We ran HSE06 on a neutral Cu-on-In antisite (site 3 of 3) in Pd6CuIn5 [C2/m] (24-atom cell) and found that its N(E) within ~0.4 eV of EF is 0.301 states/eV per atom.

We ran EV93 on the (100) surface of KCeSe4 [P4/nbm] (9.4 Å film) and found that its theoretical band gap Eg is 0.00 eV. Experimentally, bulk KCeSe4 (P4/nbm) has a band gap of 1.59 eV.

When a neutral Mo-on-Ti antisite (next to 11 Mo and 3 Ti) in Ti3Mo13 [Amm2] (32-atom cell) is calculated with HSE06, the N(E) within ~0.4 eV of EF is 0.487 states/eV per atom.

We ran r2SCAN on an O dopant on a N site (next to 6 Hf) in Hf₃ZrCN₂ [#160] (site fraction 1/8) and found that its energy of substitution is -1.36 eV.

When the neutral Sb vacancy (site 1 of 2) in ordered AlAs₀.₅Sb₀.₅ [#156] (simulation box of 32 atoms) is calculated with HSE06, the theoretical widest band gap in the vicinity of the Fermi level is 0.364 eV and the theoretical highest occupied to lowest unoccupied eigenvalue gap is 0.000 eV.

When an isolated sheet of CaTlTeI [#160] (3-layer-thick film) is calculated with r2SCAN, the theoretical band gap Eg is 0.00 eV.

When La₆NO₅ [#12] is calculated with r2SCAN, the N(E) within ~0.4 eV of EF is 0.419 states/eV per atom.

We ran HLE17 on an isolated sheet of TiS₃ [#63] (3-layer-thick film) and found that its E_vac − E_CBM is 6.29 eV.

We ran r2SCAN on ErAu₄ [#87] and found that its N(E) within ~0.2 eV of EF is 1.018 states/eV per atom, its spin polarisation in the vicinity of the Fermi level is -72.47 % and its largest local magnetic moment (spin contribution) is 2.828 μ_B.

We ran PBEsol on Ti₂NbRu₃ [#123] and found that its formation energy from the elements is -0.57 eV/atom.

We ran HSE06 on the neutral C vacancy (site 2 of 2) in HfTi₆SiC₄ [#187] (simulation box of 48 atoms) and found that its N(E) within ~0.4 eV of EF is 0.363 states/eV per atom.

When the (110) surface of Hf2CuGa [Fm-3m] (9.2 Å film) is calculated with r2SCAN, the surface formation energy is 1.82 J/m^2.

When a Si dopant on a Ga site (site 3 of 8) in ordered GaSe₀.₆₂₅S₀.₃₇₅ [#156] (with 4.17% silicon) is calculated with HSE06 (remark: doubtful), the theoretical widest band gap in the vicinity of the Fermi level is 1.523 eV and the total spin magnetic moment of the cell is 1 μ_B.

When TiSn2TaSe3S5 [Pm] is calculated with r2SCAN+D3(BJ), the N(E) within ~0.4 eV of EF is 0.232 states/eV per atom and the ΔH_mix relative to TiSn₂TaS₈ (P2/m) and TiSn₂TaSe₈ (P2/m) is 2.718 meV atom⁻¹.

When a Ru dopant on an In site in rock-salt InSe [#225] (site fraction 1/16) is calculated with PBEsol, the N(E) within ~0.4 eV of EF is 0.386 states/eV per atom.

When FrAgSnCl₂F₄ [#5] is calculated with HSE06, the theoretical band gap Eg is 4.37 eV.